Simulation summary

α-quartz SiO2(10-10) surface with 7.6 vicinal Si-OH groups per nm², etch step (*O)2Si(OH)2 + H2O(g) + H2O(g) → (*O)Si(OH)3 + *OH + H2O(g) (H2O breaking the Si-O back bond, with a second H2O as the proton's relay; once the site has reacted with 1 H2O), simulation cell of 1.31 nm² / r2SCAN+rVV10 (remark: not checked against measurements; a better way to the gas may need less) / desorption energy E_des of the volatile product 0.55 eV